crystal	system	functional	remark	result
SiH3(NMe2) adsorbed on bare CoSi2(111), ending in a Si-Co-Si trilayer	non-dissociative adsorption, θ = 0.91 nm⁻²	r2SCAN+rVV10	at best metastable, as a reacted form is lower in r2SCAN+rVV10	shortest interfacial N-Si bond, adsorbate N to substrate Si 2.01 Å; largest change in d(Si–N) from the free to the adsorbed molecule 0.107 Å; largest change in d(C–N) from the free to the adsorbed molecule 0.045 Å; largest change in d(Si–H) from the free to the adsorbed molecule -0.011 Å
SiOCH(CH2N(CH3)2)(CH3) adsorbed on Ni/Si-terminated NiSi(010) (axes b < a < c)	-	rev-vdW-DF2	-	nearest-neighbour N_ads–Si_surf distance 2.18 Å; nearest-neighbour Si_ads–Ni_surf distance 2.24 Å; minimum Si(ads)-Si(surf) bond distance 2.39 Å; C–C bond length in the adsorbate 1.53 Å; longest intra-adsorbate C-N bond length 1.51 Å; carbon–oxygen bond length in the adsorbate 1.43 Å
N(CH<sub>3</sub>)<sub>2</sub> adsorbed on (112)-oriented, Si-terminated tetragonal MoSi<sub>2</sub> after predeposition of 15.7 Si atoms per nm²	surface cell area 1.65 nm²	rev-vdW-DF2	the surface itself rearranges; the layer rearranges into a lower form than its reference; the search may have missed a lower arrangement of the layer; the layer is metastable	nearest-neighbour N_ads–Si_surf distance 1.73 Å; longest intra-adsorbate C-H bond length 1.11 Å; carbon–nitrogen bond length in the adsorbate 1.46 Å
adsorbed NO on unpassivated Si(100) with a p(2×2) buckled-dimer reconstruction	non-dissociative adsorption, θ = 0.85 nm⁻²	r2SCAN+rVV10	-	shortest interfacial N-Si bond, adsorbate N to substrate Si 1.75 Å; shortest interfacial O-Si bond, adsorbate O to substrate Si 1.73 Å; largest change in d(N–O) from the free to the adsorbed molecule 0.347 Å
CH3NH adsorbed on Si/Ti-terminated C54-TiSi2(131) (axes a < b < c)	-	rev-vdW-DF2	-	nearest-neighbour N_ads–Si_surf distance 1.87 Å; nearest-neighbour N_ads–Ti_surf distance 2.21 Å; carbon–hydrogen bond length in the adsorbate 1.10 Å; carbon–nitrogen bond length in the adsorbate 1.48 Å; nitrogen–hydrogen bond length in the adsorbate 1.03 Å